First-principles data

At the EAM (force field) level, a trigonal Co2CuNi2(10-10) slab in P-3m1, #164 (t_film = 6.4 Å) shows a surface energy of 2.16 J/m2.

According to GGA-PBEsol, the (100) surface of NiS2 in Pnnm (13.6 Å film) has a surface energy of 0.70 J/m2.

According to HSE, a monoclinic HfO2(0 1 0) slab in C2/m, #12 (t_film = 11.8 Å) has a surface energy of 1.57 J/m2.

According to GGA-PBEsol, a monoclinic O6SrV2(1 1 0) slab in C2/m, #12 (t_film = 6.7 Å) has a surface energy of 0.31 J/m2.

At the HSE level, a tetragonal ordered Ta0.8Nb0.2Ir(1 1 0) slab in P4/mmm, #123 (t_film = 8.1 Å) (remark: doubtful: it includes the strain energy of another functional's geometry) shows a surface energy of 3.24 J/m2.

According to HSE12s, a rhombohedral BaH4Ti(11-20) slab in R-3m, #166 (t_film = 6.9 Å) (remark: doubtful: it includes the strain energy of another functional's geometry) has a surface energy of -0.23 J/m2.

According to HSE, an orthorhombic GeRhY(1 1 0) slab in Pnma, #62 (t_film = 3.6 Å) (remark: doubtful: it includes the strain energy of another functional's geometry) has a surface energy of 1.57 J/m2.

At the r²SCAN level, the (11-20) surface of Ga3AlPSb3 in P3m1 (8.4 Å film) shows a surface energy of 0.48 J/m2.